DFT results

Compound  Space group  Case  Theory  Remark  Energy gain of the trapped state over the delocalized state [eV]
Na$_{3}$As  P6$_{3}$/mmc  self-localized electron  DFT (r2SCAN)  no self-trapped carrier was found  0.00
ordered inverse spinel Zn$_{2}$SnO$_{4}$  P4$_{1}$22  self-localized electron  DFT (r2SCAN)  no self-trapped carrier was found  0.00